First-principles data

* BaCo2S3 (Cmcm), Br substituting for S (4-fold site), 1 in 12: PET-OMat-S (machine-learned potential) (remark: doubtful: it relaxed to a cell whose proportions differ from the given one's by over 8%) substitution energy 1.16 eV